Calculated properties

Task: estimate the r²SCAN result for WP (tungsten phosphide) in P-6m2, No. 187.
Answer: shear modulus of elasticity 156 GPa and Young's modulus of elasticity 388 GPa

Q: What does a hydrogen-like model (on r2SCAN+rVV10's band mass) give for F on O's site in Ba4Bi2O in I4mm (remark: a hydrogen-like estimate)?
A: The HSE06 donor ionization energy is 0.01 eV and the HSE06 energy separation between the deepest defect level and the nearest band edge is 0.01 eV.

Q: What does r2SCAN+rVV10 give for Mg4Hg11MnSe16 in I-42m, No. 121 (remark: the magnetic order is undecided)?
A: The maximum on-site magnetic moment is 4.28 μB, the volume magnetization μ0M is 0.07 T and the E(lowest non-FM order) − E(FM) is -1 meV per magnetic atom.

Task: estimate the r²SCAN result for Ca3Ni2Ge7 in Cmmm, No. 65.
Answer: shear modulus of elasticity 36 GPa and Young's modulus of elasticity 94 GPa

Task: estimate the r2SCANh result for MgZn7Te8O32 in C2.
Answer: formation energy per atom -1.32 eV/atom

Task: estimate the r²SCAN result for Lu3SnO in Pm-3m.
Answer: ρ_calc 10.97 g/cm^3, E_compound − E_competing phases 252 meV per atom, cohesive energy (E_coh) 5.25 eV/atom and electronic density of states at the Fermi level N(EF) 0.91 per eV per atom

Task: estimate the r2SCAN+U ΔSCF, scaled to measurement result for Ca4LaO(BO3)3 in Cm.
Answer: predicted lowest 4f → 5d excitation energy of Eu²⁺ 2.26 eV

Task: estimate the r²SCAN result for scheelite-type sodium dysprosium tungstate in I-4, No. 82.
Answer: average volume per atom 12.6 Å^3/atom

Q: What does r²SCAN give for VPd15B8 in Cm?
A: The net magnetization is 0.11 μ_B/atom.

Q: What does r²SCAN give for V3PdCu(001) surface in I4mm, No. 107 (remark: on the Pd side of (001), with the saddle 0.90 eV below the gas)?
A: The activation barrier Ea for dissociative adsorption of O2(g) calculated with the r2SCAN functional is 0.00 eV.

Q: What does r²SCAN give for HoRuGe in Pnma, No. 62 (remark: 4f moments left out)?
A: The net magnetization is 0.00 μ_B/atom.

Task: estimate the r2SCAN+rVV10 result for ScNb2B6 in P6/mmm, No. 191.
Answer: formation energy per atom -0.92 eV/atom

Task: estimate the r2SCAN+rVV10 result for Li7NbO6 in P1, No. 1.
Answer: ρ_calc 3.18 g/cm^3, E_compound − E_competing phases 20 meV per atom and cohesive energy (E_coh) 4.87 eV/atom

Q: What does r²SCAN give for Fe3Co7(010) surface in C2/m, No. 12?
A: The F adsorption energy (r2SCAN) is -1.157 eV.

Task: estimate the an estimate of Ce³⁺'s light (r2SCAN+U ΔSCF and a learned potential's force constants) result for LiSr4Si4N8F in P4nc, No. 104.
Answer: estimated Stokes shift for trivalent cerium 0.61 eV and est. emission FWHM per band (Ce³⁺ doublet, 300 K) 314 meV

Task: estimate the a fit to the RPA's screening (on r2SCAN's bands) result for BiO2 in C2/c.
Answer: screening parameter μ 1.33 Å⁻¹

Q: What does r2SCAN+U give for Y3WO7 in Cmcm, No. 63 (remark: the magnetic order is undecided)?
A: The net magnetization is 0.09 μ_B/atom.

Task: estimate the DD-r2SCANH with spin-orbit coupling result for Sr3AlSb3 in Cmce, No. 64.
Answer: computed band gap Eg 1.08 eV
In the lab, Sr3AlSb3 (Cmce) shows a band gap of 0.7 eV.

Q: What does the study of doping limits (r2SCAN+rVV10, against HSE06's band edges) give for CuMgInTe3 in Cm, No. 8?
A: The n-type dopability limit below the conduction-band minimum (CBM) is 0.512 eV and the Fermi-level limit for hole doping, measured upward from the top of the valence band is 0.24 eV.

Task: estimate the r2SCAN+rVV10 result for AlSb2Te2Br4 in P-1.
Answer: average volume per atom 33.5 Å^3/atom

Task: estimate the r²SCAN result for the (100) surface of Sc6Rh2Sn in Immm.
Answer: surface energy 1.24 J m⁻²

Q: What does r²SCAN give for the (110) surface of ZrTi3Ge2 in I4mm?
A: The work function φ is 4.17 eV.

Q: What does r2SCAN+rVV10 give for T2-MgAl2C2?
A: The shear modulus of elasticity is 103 GPa and the Young's modulus of elasticity is 249 GPa.

Q: What does r²SCAN give for Cl in an interstitial position in Hf5O2N5 in C2/m, No. 12?
A: The single-atom chlorine binding energy in the host is -4.35 eV, the ΔV on adding one Cl atom is 16.5 Å3 and the change in total magnetic moment of the cell on adding one Cl atom is 0.00 μB.